Computed values

HSE06 predicts that a 2D sheet of CrPt<sub>3</sub>Se<sub>8</sub> (P2/m) (2 layers thick) has a net magnetic moment μ of 0.22 μB/atom. r2SCAN predicts that a (0 0 1) slab of Fe<sub>2</sub>CoPt (Cmcm) (slab thickness = 8.1 Å) has a net magnetic moment μ of 2.07 μB/atom. PBEsol predicts that TbYAl8 (Imm2) has a net magnetic moment μ of 0.58 μB/atom. PBE predicts that W<sub>2</sub>CrN<sub>3</sub> (P1) has a net magnetic moment μ of 0.34 μB/atom. Experiment gives MnRh2Sn (Fm-3m) a saturation moment per atom of 0.775 μB (L2_1). PBEsol gives L21 MnRh<sub>2</sub>Sn a net magnetic moment μ of 1.17 μB/atom. PBE gives the (110) surface of Co2PtAl (Pmmm) (8.5 Å film) a net magnetic moment μ of 0.75 μB/atom. BLYP gives a (0 1 0) slab of PtNiCu<sub>2</sub> (Cm) (slab thickness = 7.9 Å) a net magnetic moment μ of 0.14 μB/atom. r2SCAN gives a (0001) slab of alpha-cobalt (slab thickness = 14.1 Å) a net magnetic moment μ of 1.80 μB/atom. LDA gives MnSiSb2 (P3m1) a net magnetic moment μ of 0.92 μB/atom. revPBE predicts that a (1 1 0) slab of Fe<sub>2</sub>CoNi (P4/mmm) (slab thickness = 4.1 Å) has a net magnetic moment μ of 2.07 μB/atom. r2SCAN+rVV10 predicts that a (1 0 0) slab of RhCuF<sub>8</sub> (Imm2) (slab thickness = 9.3 Å) has a net magnetic moment μ of 0.33 μB/atom. PBEsol gives CoNi2 (P-3m1) a net magnetic moment μ of 0.98 μB/atom. revPBE gives the (110) surface of B2 NiMn (Pm-3m) (6.1 Å film) a net magnetic moment μ of 2.18 μB/atom. PBE gives a (10-10) slab of D019 MoCo<sub>3</sub> (slab thickness = 4.4 Å) a net magnetic moment μ of 0.59 μB/atom. PBE predicts that Ti<sub>4</sub>FeCo<sub>5</sub>Ga<sub>2</sub> (Amm2) has a net magnetic moment μ of 0.17 μB/atom. PBEsol predicts that a (1 1 0) slab of L10 FeNi (P4/mmm) (slab thickness = 5.2 Å) has a net magnetic moment μ of 1.74 μB/atom. PBEsol gives a (1 1 0) slab of MnCoSn<sub>2</sub> (Fm-3m) (slab thickness = 4.4 Å) (remark: not the ground state) a net magnetic moment μ of 1.07 μB/atom. PBE gives a (1 1 0) slab of Co<sub>2</sub>AgCu (P4mm) (slab thickness = 7.6 Å) a net magnetic moment μ of 0.85 μB/atom. PBEsol gives Y<sub>6</sub>FeCu<sub>3</sub> (P-6) a net magnetic moment μ of 0.04 μB/atom. r2SCAN gives the (010) surface of FeNi3B4 (Amm2) (5.7 Å film) a net magnetic moment μ of 0.23 μB/atom. r2SCAN gives the (010) surface of Zr2Ti2CrN5 (Immm) (6.5 Å film) a net magnetic moment μ of 0.33 μB/atom. PBE gives a 2D sheet of Ge<sub>2</sub>MoCrTe<sub>6</sub> (R3) (1-layer) a net magnetic moment μ of 0.60 μB/atom. WC predicts that a (0001) slab of hcp nickel (slab thickness = 8.0 Å) has a net magnetic moment μ of 0.64 μB/atom. In experiments on MnCoP (Pnma), the saturation moment per atom is 1 μB (approximate). PBEsol gives MnCoP (Pnma) a net magnetic moment μ of 0.96 μB/atom. PBEsol gives a (1 0 1) slab of EuCo<sub>2</sub>As<sub>2</sub> (I4/mmm) (slab thickness = 11.1 Å) a net magnetic moment μ of 1.45 μB/atom. LDA predicts that HfZrV2Te8 (P2/m) has a net magnetic moment μ of 0.00 μB/atom. rSCAN gives CsNiCl<sub>3</sub> (cesium nickel chloride) (P6<sub>3</sub>/mmc) a net magnetic moment μ of 0.40 μB/atom. LDA gives a sheet of VSnSe4 (P2/m) (2 layers) a net magnetic moment μ of 0.14 μB/atom. PBEsol gives the (0001) surface of Fe3Sn (P63/mmc) (8.5 Å film) a net magnetic moment μ of 1.68 μB/atom. WC gives a (0001)-oriented slab of Al (aluminum) (thickness ≈ 12 Å, Fe substituted for the outermost Al) a net magnetic moment μ of 1.00 μB/atom. LDA predicts that the (010) surface of CrNb2CN2 (Imm2) (4.3 Å film) has a net magnetic moment μ of 0.35 μB/atom. PBE gives a (10-10)-oriented slab of CrGeTe<sub>2</sub> (film thickness ~11 Å, plane indexed on the ordered lattice, S replacing the outermost Te atoms) a net magnetic moment μ of 1.00 μB/atom.